[DFT-PBE] NbW2 (I4/mmm), +1.6% biaxial strain in the (001) plane (remark: without LO-TO splitting): highest optical phonon frequency at Γ = 245 1/cm
[DFT-PBE] GeSi5N8 (Pm), +1.5% uniaxial strain along [010] (remark: without LO-TO splitting): highest optical phonon frequency at Γ = 1006 1/cm
[MACE-MPA-0 (machine-learned potential)] tetragonal ordered Li3OCl0.5Br0.5 (P4/mmm), +1% biaxial strain in the (001) plane (remark: without LO-TO splitting): highest optical phonon frequency at Γ = 553 1/cm
[PBE+D3(BJ)] InGaSeTe (P-6m2) (remark: without LO-TO splitting): highest optical phonon frequency at Γ = 277 1/cm
[DFT-PBE] monoclinic HfSi3O8 (P2) (remark: without LO-TO splitting): highest optical phonon frequency at Γ = 860 1/cm
[LAK] rock-salt HfN (Fm-3m) (remark: without LO-TO splitting): highest optical phonon frequency at Γ = 488 1/cm
[MACE-MPA-0+D3(BJ) (machine-learned potential)] trigonal ZrSSe (P3m1), on the lattice of SnSSe (remark: without LO-TO splitting): highest optical phonon frequency at Γ = 294 1/cm
[DFT-PBEsol] GaAlPSb (R3m), -3% biaxial strain in the (10-10) plane (remark: without LO-TO splitting): highest optical phonon frequency at Γ = 400 1/cm
[DFT-PBE] rhombohedral Li2PbTeO6 (R3) (remark: without LO-TO splitting): highest optical phonon frequency at Γ = 664 1/cm
[PET-OMAD-S (machine-learned potential)] trigonal Ga2NP (P3m1), on the lattice of Al2NP (remark: without LO-TO splitting): highest optical phonon frequency at Γ = 572 1/cm
[Stillinger-Weber (force field)] rhombohedral ordered Cd0.75Zn0.25S0.75Se0.25 (R3m) (remark: without LO-TO splitting): highest optical phonon frequency at Γ = 411 1/cm
[RPBE] tetragonal NaYO2 (I41/amd) (remark: without LO-TO splitting): highest optical phonon frequency at Γ = 397 1/cm
[PW91] fluorite-type CoSi2, +1% biaxial strain in the (001) plane (remark: without LO-TO splitting): highest optical phonon frequency at Γ = 336 1/cm
[SevenNet-0 (machine-learned potential)] monoclinic CdZn5S3Se3 (Cm) (remark: without LO-TO splitting): highest optical phonon frequency at Γ = 274 1/cm
[SevenNet-0 (machine-learned potential)] rhombohedral LaLuCO (R3m), -1.5% uniaxial strain along [0001] (remark: without LO-TO splitting): highest optical phonon frequency at Γ = 489 1/cm
[DFT-PBE] Ag5PS4Cl2 (Amm2), -0.8% biaxial strain in the (010) plane (remark: without LO-TO splitting): highest optical phonon frequency at Γ = 486 1/cm